Simulation summary

compound & symmetry & functional & V/N [Å^3/atom] \\
\hline
K$_2$Na$_3$B$_3$ & P6/mmm, no. 191 & r²SCAN & 30.5 \\
VCrAl & I4mm, no. 107 & r²SCAN & 14.0 \\
TlCu$_3$ZnS$_3$ & Pmm2, no. 25 & r²SCAN & 18.3 \\
TiTaNb$_4$Mn$_9$Sn$_5$ & I-4, no. 82 & r²SCAN & 16.6 \\